First-principles data

a-InZnO (In:Zn = 1:3), In atom (bonded to 5 O; 3.84 Å from the defect) at an O vacancy holding one H (charge -1; as H on metal; the missing O was bonded to 2 In and 2 Zn; nearest metals Zn at 1.9 Å, In at 1.9 Å, Zn at 2.1 Å, In at 2.4 Å and Zn at 2.7 Å) by HSE06 on r2SCAN geometries (remark: such values missed their lab check, which had only other elements; a learned potential made the glass; it may ionize in a larger cell; metals trap two of the electrons, and in HSE06 such forms are almost never as stable as charge +1) → quadrupole coupling C_Q of ¹¹⁵In 214 MHz
a-InGaO (In:Ga = 1:5), In atom (bonded to 6 O; 3.66 Å from the defect) at interstitial H (charge -1; as a hydroxyl; nearest metals Ga at 2.4 Å, In at 2.6 Å, Ga at 2.7 Å, Ga at 2.9 Å and Ga at 2.9 Å) by LAK on r2SCAN geometries (remark: such values missed their lab check, which had only other elements; a learned potential made the glass; metals trap two of the electrons, and in HSE06 such forms are almost never as stable as charge +1; the sign means little, as η is near 1) → quadrupole coupling C_Q of ¹¹⁵In -227 MHz
amorphous In-Ga-Zn-O (In:Ga:Zn = 1:2:1), In atom (bonded to 6 O; 2.70 Å from the defect) at interstitial H (charge -1; as a hydroxyl; nearest metals Zn at 2.3 Å, Ga at 2.6 Å, In at 2.7 Å, In at 2.7 Å and In at 2.8 Å) by LAK on r2SCAN geometries (remark: such values missed their lab check, which had only other elements; a learned potential made the glass; metals trap two of the electrons, and in HSE06 such forms are almost never as stable as charge +1; includes a lasting rearrangement of the glass) → quadrupole coupling C_Q of ¹¹⁵In 219 MHz
non-crystalline In2O3, In atom (bonded to 6 O; 3.08 Å from the defect) at an O vacancy with one H 2.8 Å away (charge -1; as H on metal; the missing O was bonded to 4 In; the metals nearest to the vacant site are In at 1.8 Å, In at 2.1 Å, In at 2.1 Å, In at 2.6 Å and In at 3.7 Å) by r²SCAN (remark: such values missed their lab check, which had only other elements; a learned potential made the glass; it may ionize in a larger cell; metals trap two of the electrons, and in HSE06 such forms are almost never as stable as charge +1; the sign means little, as η is near 1) → quadrupole coupling C_Q of ¹¹⁵In 170 MHz, field-gradient asymmetry η 0.97
a-InZnO (In:Zn = 2:1), In atom (bonded to 6 O; to 5 O without the defect; 2.61 Å from the defect) at interstitial H (charge -1; as a hydroxyl; nearest metals In at 2.6 Å, In at 2.8 Å, In at 2.8 Å, In at 2.8 Å and In at 3.2 Å) by HSE06 on r2SCAN geometries (remark: such values missed their lab check, which had only other elements; a learned potential made the glass; it may ionize in a larger cell; metals trap two of the electrons, and in HSE06 such forms are almost never as stable as charge +1; includes a lasting rearrangement of the glass) → quadrupole coupling C_Q of ¹¹⁵In 273 MHz
amorphous In-Ga-Zn-O (In:Ga:Zn = 2:1:3), In atom (bonded to 6 O at 2.10 to 2.44 Å), quenched sample no. 7, free of defects by r2SCAN with semicore states (remark: such values missed their lab check, which had only other elements; a learned potential made the glass) → quadrupole coupling C_Q of ¹¹⁵In 194 MHz
amorphous In-Ga oxide (In:Ga = 1:1), In atom (bonded to 5 O at 2.12 to 2.16 Å), defect-free, quenched sample 8 by LAK on r2SCAN geometries (remark: such values missed their lab check, which had only other elements; a learned potential made the glass) → quadrupole coupling C_Q of ¹¹⁵In 277 MHz
amorphous In-Ga-Zn oxide (In:Ga:Zn = 2:3:1), In atom (with a share of the trapped electrons; neighbours O at 2.17, 2.20 and 2.29 Å; nearest metal In at 2.92 Å; 4.08 Å from the defect) at an O vacancy holding one H (charge -1; as H on metal; the missing O was bonded to 2 In and 2 Ga; nearest metals Ga at 1.8 Å, In at 2.4 Å, Ga at 2.5 Å, In at 3.1 Å and In at 3.3 Å) by r²SCAN (remark: such values missed their lab check, which had only other elements; a learned potential made the glass; it may ionize in a larger cell; metals trap two of the electrons, and in HSE06 such forms are almost never as stable as charge +1) → quadrupole coupling C_Q of ¹¹⁵In -314 MHz, field-gradient asymmetry η 0.57
a-InGaO (In:Ga = 2:1), In atom (bonded to 7 O at 2.13 to 2.43 Å), quenched sample no. 3, free of defects by LAK on r2SCAN geometries (remark: such values missed their lab check, which had only other elements; a learned potential made the glass) → quadrupole coupling C_Q of ¹¹⁵In -148 MHz
amorphous In-Ga-Zn-O (In:Ga:Zn = 3:2:1), In atom (bonded to 6 O at 2.11 to 2.52 Å), quenched sample no. 3, free of defects by r2SCAN with semicore states (remark: such values missed their lab check, which had only other elements; a learned potential made the glass) → quadrupole coupling C_Q of ¹¹⁵In 217 MHz
a-InGaZnO4 cooled at a rate of 3 × 10¹² K/s, In atom (neighbours O at 2.17, 2.17, 2.20, 2.23 and 2.34 Å; H at 1.93 Å; nearest metal Ga at 3.05 Å; 1.93 Å from the defect) at an O vacancy holding two H (charge +2; as one H on metal and a hydroxyl; the missing O was bonded to 2 In and 2 Zn; nearest metals In at 2.1 Å, In at 2.1 Å, Zn at 2.2 Å, Zn at 2.5 Å and Ga at 3.4 Å) by r²SCAN (remark: such values missed their lab check, which had only other elements; a learned potential made the glass) → quadrupole coupling C_Q of ¹¹⁵In 268 MHz, field-gradient asymmetry η 0.03
amorphous In-Ga-Zn-O (In:Ga:Zn = 1:3:2), In atom (bonded to 5 O at 2.06 to 2.29 Å), quenched sample no. 6, free of defects by LAK on r2SCAN geometries (remark: such values missed their lab check, which had only other elements; a learned potential made the glass; the sign means little, as η is near 1) → quadrupole coupling C_Q of ¹¹⁵In 191 MHz
amorphous In-Zn oxide (In:Zn = 1:2), In atom (bonded to 5 O at 2.06 to 2.29 Å), defect-free, quenched sample 4 by r2SCAN with semicore states (remark: such values missed their lab check, which had only other elements; a learned potential made the glass) → quadrupole coupling C_Q of ¹¹⁵In -76 MHz
amorphous In-Ga-Zn-O (In:Ga:Zn = 10:1:1), In atom (bonded to 6 O; 2.69 Å from the defect) at interstitial H (charge +1; as a hydroxyl; nearest metals Zn at 2.5 Å, In at 2.7 Å, In at 2.8 Å, In at 2.8 Å and In at 3.4 Å) by r²SCAN (remark: such values missed their lab check, which had only other elements; a learned potential made the glass) → quadrupole coupling C_Q of ¹¹⁵In -353 MHz, field-gradient asymmetry η 0.70
amorphous In-Zn oxide (In:Zn = 1:1), In atom (bonded to 5 O at 2.06 to 2.33 Å), defect-free, quenched sample 7 by r2SCAN with semicore states (remark: such values missed their lab check, which had only other elements; a learned potential made the glass; the sign means little, as η is near 1) → quadrupole coupling C_Q of ¹¹⁵In 180 MHz
amorphous In-Ga-Zn oxide (In:Ga:Zn = 5:1:3), In atom (bonded to 6 O; 3.32 Å from the defect) at an O vacancy holding one H (charge +1; as H on metal; the missing O was bonded to 2 In and 2 Zn; nearest metals Zn at 1.8 Å, In at 2.2 Å, In at 2.2 Å, Zn at 2.9 Å and Zn at 3.5 Å) by r²SCAN (remark: such values missed their lab check, which had only other elements; a learned potential made the glass) → quadrupole coupling C_Q of ¹¹⁵In -247 MHz, field-gradient asymmetry η 0.61
amorphous In-Ga-Zn-O (In:Ga:Zn = 1:1:2), In atom (with a share of the trapped electrons; neighbours O at 2.15, 2.15, 2.22 and 2.31 Å; H at 2.37 Å; nearest metal Ga at 2.74 Å; 2.03 Å from the defect) at an O vacancy holding one H (charge -1; as H on metal; the missing O was bonded to 1 In, 1 Ga and 2 Zn; nearest metals In at 2.0 Å, Zn at 2.0 Å, Zn at 2.1 Å, Ga at 2.2 Å and Zn at 3.4 Å) by LAK on r2SCAN geometries (remark: such values missed their lab check, which had only other elements; a learned potential made the glass; metals trap two of the electrons, and in HSE06 such forms are almost never as stable as charge +1) → quadrupole coupling C_Q of ¹¹⁵In -237 MHz, field-gradient asymmetry η 0.18
amorphous In-Ga-Zn-O (In:Ga:Zn = 2:1:2), In atom (bonded to 5 O; to 6 O without the defect; 3.90 Å from the defect) at an O vacancy holding one H (charge -1; as H on metal; the missing O was bonded to 1 In, 1 Ga and 1 Zn; nearest metals Ga at 1.8 Å, Zn at 1.9 Å, Zn at 2.5 Å, In at 2.7 Å and Ga at 3.6 Å) by r²SCAN (remark: such values missed their lab check, which had only other elements; a learned potential made the glass; it may ionize in a larger cell; metals trap two of the electrons, and in HSE06 such forms are almost never as stable as charge +1) → quadrupole coupling C_Q of ¹¹⁵In -182 MHz, field-gradient asymmetry η 0.62
amorphous In-Ga-Zn-O (In:Ga:Zn = 2:1:1), In atom (bonded to 7 O; 3.72 Å from the defect) at an O vacancy holding one H (charge -1; as H on metal; the missing O was bonded to 1 In and 2 Ga; nearest metals Ga at 1.9 Å, Ga at 2.0 Å, In at 2.3 Å, In at 3.0 Å and Zn at 3.5 Å) by r²SCAN (remark: such values missed their lab check, which had only other elements; a learned potential made the glass; it may ionize in a larger cell; metals trap two of the electrons, and in HSE06 such forms are almost never as stable as charge +1) → quadrupole coupling C_Q of ¹¹⁵In -265 MHz, field-gradient asymmetry η 0.65
a-InZnO (In:Zn = 5:1), In atom (neighbours O at 2.10, 2.11, 2.16, 2.25 and 2.31 Å; H at 2.02 Å; nearest metal In at 3.23 Å; 2.02 Å from the defect) at an O vacancy holding one H (charge +1; as H on metal; the missing O was bonded to 4 In; nearest metals In at 2.1 Å, In at 2.2 Å, In at 2.2 Å, In at 2.4 Å and In at 3.8 Å) by LAK on r2SCAN geometries (remark: such values missed their lab check, which had only other elements; a learned potential made the glass; includes a lasting rearrangement of the glass) → quadrupole coupling C_Q of ¹¹⁵In 151 MHz, field-gradient asymmetry η 0.76
amorphous In-Ga-Zn-O (In:Ga:Zn = 3:1:1), In atom (bonded to 5 O; 2.55 Å from the defect) at interstitial H (charge -1; as H on metal; nearest metals Zn at 1.6 Å, In at 2.3 Å, In at 2.6 Å, Zn at 3.7 Å and Ga at 3.7 Å) by LAK on r2SCAN geometries (remark: such values missed their lab check, which had only other elements; a learned potential made the glass; usually not the lowest form at this charge; includes a lasting rearrangement of the glass) → quadrupole coupling C_Q of ¹¹⁵In -272 MHz
a-InGaO (In:Ga = 3:1), In atom (neighbours O at 2.01, 2.04, 2.05, 2.23 and 2.43 Å; nearest metal Ga at 3.28 Å; 2.23 Å from the defect) at an O vacancy (charge +2; the missing O was bonded to 3 In and 1 Ga; nearest metals In at 1.9 Å, In at 2.2 Å, Ga at 2.4 Å, In at 2.6 Å and In at 3.3 Å) by LAK on r2SCAN geometries (remark: such values missed their lab check, which had only other elements; a learned potential made the glass) → quadrupole coupling C_Q of ¹¹⁵In 270 MHz, field-gradient asymmetry η 0.13
amorphous In-Ga-Zn oxide (In:Ga:Zn = 4:1:1), In atom (bonded to 5 O; to 6 O without the defect; 2.55 Å from the defect) at an O vacancy (charge +2; the missing O was bonded to 3 In and 2 Zn; nearest metals In at 2.3 Å, Zn at 2.5 Å, In at 2.5 Å, Zn at 2.5 Å and In at 2.6 Å) by r²SCAN (remark: such values missed their lab check, which had only other elements; a learned potential made the glass; includes a lasting rearrangement of the glass) → quadrupole coupling C_Q of ¹¹⁵In 213 MHz, field-gradient asymmetry η 0.85
a-InGaO (In:Ga = 1:2), In atom (bonded to 5 O; 3.57 Å from the defect) at an O vacancy holding two H (charge +2; as one H on metal and a hydroxyl; the missing O was bonded to 2 Ga; nearest metals Ga at 1.8 Å, Ga at 2.0 Å, Ga at 2.7 Å, In at 3.3 Å and In at 3.5 Å) by HSE06 on r2SCAN geometries (remark: such values missed their lab check, which had only other elements; a learned potential made the glass) → quadrupole coupling C_Q of ¹¹⁵In -260 MHz
amorphous In-Ga-Zn-O (In:Ga:Zn = 1:1:4), In atom (bonded to 5 O; 3.36 Å from the defect) at an O vacancy with one H 4.2 Å away (charge -1; as H on metal; the missing O was bonded to 1 In and 3 Zn; the metals nearest to the vacant site are Ga at 1.5 Å, In at 1.8 Å, Zn at 2.5 Å, Zn at 2.6 Å and Zn at 3.3 Å) by LAK on r2SCAN geometries (remark: such values missed their lab check, which had only other elements; a learned potential made the glass; metals trap two of the electrons, and in HSE06 such forms are almost never as stable as charge +1) → quadrupole coupling C_Q of ¹¹⁵In -159 MHz
amorphous In-Ga-Zn-O (In:Ga:Zn = 1:3:6), In atom (bonded to 5 O and 1 H; to 5 O without the defect; 1.91 Å from the defect) at an O vacancy holding two H (charge 0; as two H on metals; the missing O was bonded to 1 Ga and 3 Zn; nearest metals Ga at 1.6 Å, Zn at 2.1 Å, Zn at 2.2 Å, Zn at 2.7 Å and Zn at 3.4 Å) by HSE06 on r2SCAN geometries (remark: such values missed their lab check, which had only other elements; a learned potential made the glass; the sign means little, as η is near 1) → quadrupole coupling C_Q of ¹¹⁵In -123 MHz
amorphous In-Ga-Zn-O (In:Ga:Zn = 1:4:1), In atom (bonded to 5 O at 2.01 to 2.46 Å), quenched sample no. 5, free of defects by r2SCAN with semicore states (remark: such values missed their lab check, which had only other elements; a learned potential made the glass) → quadrupole coupling C_Q of ¹¹⁵In 412 MHz
amorphous In-Zn oxide (In:Zn = 1:5), In atom (bonded to 5 O at 2.06 to 2.43 Å), defect-free, quenched sample 4 by r2SCAN with semicore states (remark: such values missed their lab check, which had only other elements; a learned potential made the glass; the sign means little, as η is near 1) → quadrupole coupling C_Q of ¹¹⁵In -255 MHz